Calculated properties

a Si dangling bond (backed by two Si and one O) near the interface of HfO2 on Si(001), 0.6 Å into the Si from interface 2, the lower (001) face of Si against HfO2, total charge 0, reaction: Si• + H2O → Si-OH + H by LC-ωPBE (remark: one path at one site in one model; the released atom ends up bonded, not free; an end point may not be fully relaxed; not checked against measurements) → relative energy of the final state (zero: separated neutral dangling bond and H2O gas molecule) -0.65 eV
a Si dangling bond (backed by two O and one Si) near the interface of SiO2 on Si(111), 1.4 Å into the amorphous SiO2 from interface 1, total charge 0, reaction: Si• + H2O → Si-OH + H by HISS (remark: one path at one site in one model; the bonds that change differ from those named; the released atom ends up bonded, not free; an end point may not be fully relaxed; the path dips below its end; only one step of a longer route, starting from an intermediate; not checked against measurements) → relative energy of the final state (zero: separated neutral dangling bond and H2O gas molecule) -1.04 eV